Simulation summary

With G₀W₀@r²SCAN, with spin-orbit coupling where it matters, at 300 K, we obtain for ZrSnSi<sub>2</sub>Se<sub>6</sub> (P312) (start: r²SCAN, carriers: holes) a p-type DOS effective mass m<sub>d</sub>* at the G₀W₀ level of 3.57 mₑ.

Calculations on Cs2LiTaO4 (Fddd) with r²SCANh, of the electrons alone, at long wavelengths yield an optical anisotropy Δn of 0.054 and a real part of the refractive index of 1.625.

With HSE06, we obtain for KFeOS (Cmcm) a theoretical E<sub>gap</sub> of 3.03 eV.

Calculations on LiGaTi<sub>2</sub>O<sub>6</sub> (Cm) with GGA-PBEsol yield an enthalpy of formation of -2.67 eV atom⁻¹.

Calculations on Zr<sub>2</sub>H<sub>3</sub>S<sub>2</sub> (R3m) with LDA yield a repulsive spin-fluctuation interaction strength μ<sub>s</sub> of 0.28.

With r²SCAN+D4, we obtain for GeSb<sub>4</sub>Te<sub>4</sub> (P-3m1) a mean interband contribution to Im ε between 800 and 2500 nm of 42.5.

Calculations on ZrSn2O6 (Pnnm) with r²SCAN yield a D<sub>calc</sub> of 6.33 g/cm^3, an E<sub>compound</sub> − E<sub>competing</sub> phases of 27 meV/atom and an atomization energy per atom of 5.72 eV atom⁻¹.

Calculations on HgMo6S8 (R-3) with anisotropic Eliashberg theory in r²SCAN yield a Tc within anisotropic Migdal-Eliashberg theory at the r2SCAN level of 19.0 K. Experiment gives HgMo6S8 (monoclinic Mo2S3 type) a superconducting temperature of 6.3 K (synthesised at high pressure, not Chevrel phase).